First-principles data

Cu3AsS4 [P-43m], Zn(As) center, on 1 of 8 sublattice sites; SCAN+rVV10; average DOS within approximately ±0.4 eV of the Fermi level 0.416 states/eV per atom
Hf3Si [Pm-3n], Sc(Hf) center, on 1 of 24 sublattice sites; PBEsol; average DOS within approximately ±0.4 eV of the Fermi level 1.064 states/eV per atom
Sn3SiGe4 [Pmm2], Sb substituting for Sn (next to 2 Ge and 2 Sn), 1 in 12; HSE12s; average DOS within approximately ±0.4 eV of the Fermi level 0.173 states/eV per atom
ZrMnRh2 [Fm-3m], neutral Mn-on-Rh antisite, 32-atom cell; EV93; average DOS within approximately ±0.4 eV of the Fermi level 0.507 states/eV per atom; spin polarisation in the vicinity of the Fermi level -27.51 %; total spin magnetic moment of the cell 39.74 μB; highest spin moment of any atom 3.924 μB
In4AgY5 [P4/mmm], Cd(In) center (14-fold site), on 1 of 16 sublattice sites; LDA; average DOS within approximately ±0.4 eV of the Fermi level 0.750 states/eV per atom
MgZn2Al2 [I4/mmm], Ag substituting for Zn, 1 in 10; HSE06; average DOS within approximately ±0.4 eV of the Fermi level 0.274 states/eV per atom
Co3AsO8 [R-3m], Bi(As) center, on 1 of 4 sublattice sites; r2SCAN+rVV10; average DOS within approximately ±0.4 eV of the Fermi level 0.471 states/eV per atom; spin polarisation in the vicinity of the Fermi level -78.10 %; total spin magnetic moment of the cell 7.999 μB; highest spin moment of any atom 0.506 μB
In2La5As [I4/mcm]; vdW-DF2; average DOS within approximately ±0.4 eV of the Fermi level 1.054 states/eV per atom
Pt5SrSb [P-1], V(Sr) (q = 0) center (18-fold site), 42 atoms/cell; r2SCAN+SOC; average DOS within approximately ±0.4 eV of the Fermi level 0.613 states/eV per atom
In3AsSb2 [P1], Mg(In) center (next to 3 As, 2 In and 1 Sb), on 1 of 18 sublattice sites; r2SCAN (remark: doubtful); average DOS within approximately ±0.4 eV of the Fermi level 0.316 states/eV per atom
In3Ni3Mg2 [P6_3/mcm], H(i) (q = 0) center, 32 atoms/cell; v2-sregTM; average DOS within approximately ±0.4 eV of the Fermi level 0.350 states/eV per atom
Si6CGe5 [Pm]; GFN1-xTB (tight binding); average DOS within approximately ±0.4 eV of the Fermi level 0.120 states/eV per atom
SrPt2Zn4 [P42/mnm], neutral Pt vacancy, 28-atom cell; PBEsol; average DOS within approximately ±0.4 eV of the Fermi level 0.316 states/eV per atom
β-MoGe2, Pb(Mo) center, on 1 of 9 sublattice sites; LDA (VWN); average DOS within approximately ±0.4 eV of the Fermi level 0.335 states/eV per atom
Cs4NiO4 [C2/m]; PBEsol; average DOS within approximately ±0.4 eV of the Fermi level 0.643 states/eV per atom; spin polarisation in the vicinity of the Fermi level -80.99 %; highest spin moment of any atom 0.865 μB
Ni6ZrGe6 [P-31m]; LDA; average DOS within approximately ±0.4 eV of the Fermi level 0.634 states/eV per atom